Computed values

[DFT-r2SCAN] Mg₂Ru₅GaP₂ (magnesium ruthenium gallium phosphide) (P4/mbm): volume = 14.2 Å³ per atom